1. orthorhombic Ru2ThB2 (001) (Fddd), 5.0 Å film: DFT (r2SCAN) average nearest-neighbor distance 2.163 Å, extent of the slab's atomic coordinates along the surface normal 4.402 Å, shortest interatomic distance d_min 1.969 Å